Simulation summary

When the neutral point defect Vac_{C} in Si3C (#115) (32-atom cell, C-rich) is calculated with r²SCAN, the defect formation energy is 1.72 eV.

When the neutral point defect Vac_{O} (site 4 of 4) in Mg4GeSiO8 (#156) (28-atom cell, from the pure elements) is calculated with revPBE+D3 (remark: doubtful: it includes the strain energy of another functional's geometry), the defect formation energy is 4.23 eV.